Computed values

According to DFT-r2SCAN, a Zn atom (bonded to 4 O; 3.00 Å from the defect) at an O vacancy holding two H (charge 0; as two H on metals; the missing O was bonded to 2 In and 1 Ga; nearest metals Ga at 1.8 Å, In at 2.3 Å, Zn at 2.8 Å, In at 2.9 Å and Zn at 3.5 Å) in a-InGaZnO4 (cooling rate 270 K/ps) (remark: such values missed their lab check; a learned potential made the glass; includes a lasting rearrangement of the glass) has a nuclear quadrupole coupling constant C_Q of ⁶⁷Zn of -19.2 MHz and a quadrupolar asymmetry parameter ηQ of 0.64.
At the HSE06-D3(BJ)//r2SCAN+rVV10 level, the etch step *Hf + *OH + HCl(g) + H2O(g) → *Hf-Cl + H2O(g) + H2O(g) (HCl turning OH into H2O, with H2O as the proton's relay) on hydroxylated monoclinic HfO2 (-111) surface with 2.3 terminal OH/nm² and 2.3 bridging OH/nm² (1.31 nm² cell) (remark: not checked against measurements; a better way to the gas may need less) shows an energy to desorb both gaseous products of 2.48 eV.
According to ωB97M-V/SMD//B3LYP-D4, the first transition state in the aqueous cleavage of the Si-O bond of Si(OH)2(O⁻)-OSiH3 (a cluster model of SiO2 in an alkali) by OH⁻ (3 further explicit waters, etchant at 1 mol/L, associative path; at this point: Si-O forms) (remark: continuum solvation is poor at so high a charge) has a Si-O WBO (bond to leaving group) of 0.57, an IAO atomic charge at the Si centre of 1.82 e, a charge of the departing O atom in the intrinsic atomic orbital basis of -1.04 e and a WBI of the forming Si–O bond of 0.25.
According to r2SCAN+rVV10, the band of the rock of CH3 bonded to C (mixed with the bend of CH bonded to two C and Hf; the higher in wavenumber of 2 such; 3 modes per cell) at the reacting site after the step O-H* + Hf(MeCp)2Me(OMe) → O-Hf(MeCp)2(OMe)* + CH4 on hydroxylated α-cristobalite SiO2(101) (single silanols, 4.9 OH/nm²) (1.6 nm² cell) (remark: not checked against measurements; the product may have lower forms) has an infrared band strength per cell for out-of-plane polarisation of 30 km/mol.
According to DFT-PBEsol, V_Al in θ-CuAl2 [No. 140] (remark: not checked against measurements) has a hydrostatic strain-induced shift in formation energy at ΔV/V = -1.5% of -51 meV, a hydrostatic strain-induced shift in formation energy at ΔV/V = +1.5% of 44 meV, a change in defect formation energy at -2% biaxial strain in the (001) plane of -50 meV, a change in defect formation energy at +2% biaxial strain in the (001) plane of -31 meV, a ΔE^f (σ ∥ [100], ε = -1%) of -6 meV and a ΔE^f (σ ∥ [100], ε = +1%) of -2 meV.
According to scalar-relativistic r2SCAN, the boron–fluorine neutral-atom pair in isolation (lowest electronic state found, classical scattering by the repulsive part of the potential, by centre-of-mass energy) (remark: not checked against measurements) has a momentum-transport cross section for collisions at 100 eV of 1.15 Å², a momentum-transport cross section for collisions at 300 eV of 0.618 Å², a momentum-transport cross section for collisions at 1000 eV of 0.218 Å² and a momentum-transport cross section for collisions at 3000 eV of 0.0709 Å².
At the DFT-r2SCAN level, NbRhP [Pnma] (r2SCAN structure, axes b < a < c) shows a G/A (ballistic) across (111) of 0.481 ×10¹⁵ S/m².
According to r2SCAN+rVV10, a free-standing (0001) film of 2 cation layers cut from wurtzite (P63mc) GaN (2×2 cell, with 3 × (F⁻ added on the positive face and H⁺ added on the negative face) per 35 Å² cell) (remark: the same calculation in HSE06 missed its lab check; sensitive to the arrangement of H; the k-mesh can miss a band edge) has a bulk-referenced ionization potential of the positively polarized surface of 7.33 eV and an IP (bulk VBM, P⁻ surface) of 4.41 eV.
At the DFT (LDA) level, Sc-doped wurtzite GaN with Sc on 33.3% of cation sites, confined to alternate (0001) planes (stress-free, Ga32Sc16N48 cell, single domain) (remark: not checked against measurements) shows a piezoelectric modulus e33 of 1.35 C/m², a piezoelectric modulus e31 of -0.45 C/m², a piezoelectric modulus e15 of -0.32 C/m² and a piezoelectric stress constant e31,f of a clamped thin film of -1.10 C/m².
At the transition-state theory with Eckart tunneling on r2SCAN-D4//ωB97X-D3(BJ) level, the gas-phase abstraction MoO2I2 + SiCl3 → MoO2I + SiCl3I (remark: not checked against measurements; part of the path wasn't followed, so the barrier may be higher; overstated, as the saddle lies below the reactants) shows a log₁₀ of the second-order rate constant (cm³ molecule⁻¹ s⁻¹) in the infinite-pressure limit at 100 °C of -13.7, a log₁₀ of the second-order rate constant (cm³ molecule⁻¹ s⁻¹) in the infinite-pressure limit at 200 °C of -14.0, a log₁₀ of the second-order rate constant (cm³ molecule⁻¹ s⁻¹) in the infinite-pressure limit at 300 °C of -14.2 and a log₁₀ of the second-order rate constant (cm³ molecule⁻¹ s⁻¹) in the infinite-pressure limit at 400 °C of -14.4.
At the PBE0-D3(BJ)/SMD//B3LYP-D4 with 12 explicit outer waters level, the reaction [AsO(OH)2]⁻(aq) ⇌ [AsO2(OH)]²⁻(aq) + H⁺(aq) (remark: the same calculation in ωB97M-V/SMD missed its lab check; the method's mean absolute error on like measurements is 2.2 log units) shows a negative base-10 logarithm of the acid dissociation constant at 25 °C of 12.3.
According to PBEsol + dilute-defect thermodynamics, Si_i in tetragonal Mo5Si3 [No. 140] (remark: not checked against measurements) has a low-T effective defect formation energy, E_f^eff, for the on-stoichiometry crystal of 4.87 eV.
At the ωB97M-V//r2SCAN+rVV10 level, the reaction Pb* + 2 F* + Hacac(g) → Pb vacancy + PbF(acac)(g) + HF(g) at a top Pb atom (originally bonded to 7 F) on β-PbF2(111) (1.35 nm² cell) (remark: r2SCAN+rVV10 missed its lab check on which materials etch; the vacancy's form may be peculiar to r2SCAN+rVV10) shows an overall reaction energy per atom removed of 2.47 eV.
According to DFT-PBEsol, Cd_Ni in MnP-type NiSi [No. 62] (remark: not checked against measurements) has an Ω_rel of 12.2 Å^3, a strain derivative of the formation energy under tensile biaxial strain in the (001) plane of -184 meV/% and a slope of defect formation energy vs. axial tensile strain, uniaxial stress in the [100] direction of -42 meV/%.
At the r2SCAN + defect scattering theory level, monoclinic CuAl [No. 12] (cell with β = 125°) (remark: not checked against measurements; this defect holds the excess only below a site fraction of about 6e-04 at 400 °C) shows a residual resistivity per at.% of excess Al (dilute limit, with Cu vacancy as the compensating defect, at the 4i Cu site whose nearest neighbor is Al at 2.49 Å) of 5.72 μΩ cm.
At the r2SCAN (VASP) level, Pb on Ge's site at the extrinsic stacking fault on (111) in Ge [Fd-3m] (charge 0, relative to its site in the bulk) (remark: not checked against measurements) shows a site energy ΔE in a cubic (ABC) stacking environment, 1.2 Å from the central plane of the planar defect of -0.003 eV, a site energy at 2.0 Å from the fault center (hexagonal stacking) of -0.048 eV, a site energy at 4.5 Å from the fault center (hexagonal stacking) of -0.048 eV, a site energy ΔE in a cubic (ABC) stacking environment, 5.3 Å from the central plane of the planar defect of -0.011 eV and a site energy ΔE in a cubic (ABC) stacking environment, 8.6 Å from the central plane of the planar defect of 0.002 eV.
At the transition-state theory on HSE06-D3(BJ)//r2SCAN+rVV10 level, the reaction NH3(g) → NH2* + H* (dissociative adsorption; NH2 goes to the Si atom and H to the C atom) at an atom of a step's edge and a top atom bonded to it (bare C and bare Si) on otherwise H-covered 4H-SiC(0001) with bilayer steps (2.62 nm² cell) (remark: r2SCAN+rVV10 missed its lab check on barriers) shows a log10(k/s⁻¹) from the adsorbed state at 1100 °C of 10.6, a log10(k/s⁻¹) from the adsorbed state at 1350 °C of 10.9 and a log10(k/s⁻¹) from the adsorbed state at 1600 °C of 11.2.
At the PW6B95-D3(BJ) on a saddle from the learned potential OrbMol-v2 level, the gas-phase protolysis Ir(C2H4)2Cp + HCl → Ir(C2H4)2Cl + CpH (remark: not checked against measurements; DFT didn't confirm this saddle) shows a singlet TS electronic energy with respect to the isolated reactants of 100.1 kJ/mol.
According to DFT-r2SCAN, (111) cleavage through a layer of substitutional Ga on Si sites in cubic Si [No. 227] (1.95 Ga per nm² or 1 per 4 primitive cells of the plane, neutral cell, cut between atomic planes 2.36 Å apart) has an energy per unit area to pull the two half-crystals rigidly apart by 2.2 Å of 2.881 J m⁻² and an ideal work of separation (rigid, fully separated) of 3.018 J m⁻².
According to B2GP-PLYP-D3(BJ)//ωB97X-D3(BJ), the reaction SnH2Br(g) → SnHBr(g) + H(g) (remark: not checked against measurements) has an energy required to break the bond at T = 0 K of 1.47 eV.
At the rev-vdW-DF2 level, the reaction Ti(CH3CH(CH3)O)3(NH)* + H* → Ti(CH3CH(CH3)O)2(NH)* + CH3CH(CH3)OH* on N/Ti-terminated TiN(100) (remark: this method puts whole depositions too far uphill) shows a reaction energy with each species adsorbed separately of 1.14 eV.
At the CCSD(T)//ωB97X-D3(BJ) level, the gas-phase dissociative ionization e⁻ + LaF → La⁺ + F + 2 e⁻ (remark: not checked against measurements; an atom's spin-orbit lowering may be too small) shows a thermochemical threshold at 0 K of 12.29 eV.
According to DFT-r2SCAN, an O atom (bonded to 4 In; 2.82 Å from the defect) at interstitial H (charge +1; as a hydroxyl; nearest metals In at 2.5 Å, In at 2.6 Å, In at 2.8 Å, In at 2.9 Å and In at 2.9 Å) in amorphous In-Ga-Zn oxide (In:Ga:Zn = 10:1:1) (remark: not checked against measurements; a learned potential made the glass; the structure isn't a minimum in HSE06; includes a lasting rearrangement of the glass; without the cell's charged background, about 0.2 eV higher per unit of positive charge; with the core hole its sign may differ) has an initial-state O 1s binding energy relative to the average for oxygen in the defect-free film of -0.21 eV and an initial-state chemical shift of the O 1s XPS binding energy from the same atom's defect-free value of -0.23 eV.
At the DFT-PBEsol level, the Σ75 (7-51)[11-2] symmetric tilt grain boundary in fluorite NiSi2 (remark: not checked against measurements; a lower structure may exist; the cut leaves faces that lie above the crystal's plain ones; may depend on the cell's size) shows a W_sep (work of separation) of 2.02 J m⁻².
At the r2SCAN+rVV10 level, N2(ads) on clean Ti(0001) (coverage 0.84 per nm², intact) (remark: the slab's magnetism is unchecked; the slab's magnetism is probably much exaggerated) shows an adsorbate-induced work-function shift, Δφ of 0.12 eV and an adsorbate spin magnetic moment from Hirshfeld partitioning (absolute value) of 0.01 μB.
According to DFT-r2SCAN, flat, uncovered fcc-Ir(322) surface without adsorbates (primitive surface cell) has a top interlayer relaxation Δd12 (negative = contraction) of -10.5 %.
According to r2SCAN+rVV10, the etch step *MoBr + *Br → MoBr2(g) (the Mo is an adatom, and takes Br from the terrace) on Br-covered Mo(110) (0.9 Br atoms per nm² on the terrace) (1.12 nm² cell) (remark: not checked against measurements; the initial surface has a lower form) has a reaction energy to the adsorbed product in its most stable configuration found of 0.03 eV.
According to DFT (LDA), anatase TiO2 co-doped with 1 Sc substituting for Ti and 1 interstitial H per 8 formula units (lowest arrangement found, stress-free, space group Cm, the ideal anatase cell's axes a ≤ b) (remark: the same calculation in PBEsol on the r2SCAN+rVV10 structure missed its lab check) has an electronic contribution to the permittivity along a of 6.57, a high-frequency dielectric constant along b of 6.11 and a cc component of the high-frequency dielectric tensor ε∞ of 5.84.
At the r2SCAN on r2SCAN+rVV10 geometries level, a surface N atom (bonded to H and Si, and to Si of the adsorbate; 1.1 Å below the adsorbate-free surface's top heavy atom) beside intact adsorbed SiCl4 on a-Si3N4 with 4.3 NH2/nm² and 4.3 NH/nm² (coverage 0.86 per nm²) (remark: one small patch, and a learned potential made the glass; the surface is metastable, as it has a lower form; a bond of the surface opens) shows a Q_Bader of N (ground state) of -1.96 e and a net Bader charge of the core-ionized nitrogen atom, core-hole charge included of -1.58 e.
At the ωB97M-V without VV10//ωB97X-D3(BJ) level, gaseous SnH3Et (name: ethyltrihydridotin) (remark: not checked against measurements) shows a mean static electronic polarisability of 10.2 Å^3.
According to DFT-PBEsol, orthorhombic PdSi (r2SCAN structure, axes b < a < c) has a G/A (ballistic) across (111) of 0.549 ×10¹⁵ S/m².
According to RPBE//rev-vdW-DF2, atomic I adsorbed on Sc/Si-terminated ScSi(010) (axes c < a < b) (remark: the same calculation in rev-vdW-DF2 missed its lab check on binding energies; the program warned about an electronic state) has a ΔG of adsorption at 200 °C and a pressure of 10 Pa, harmonic adsorbate model of -2.46 eV, a ΔG of adsorption at 300 °C and a pressure of 10 Pa, harmonic adsorbate model of -2.26 eV and a ΔG of adsorption at 400 °C and a pressure of 10 Pa, harmonic adsorbate model of -2.06 eV.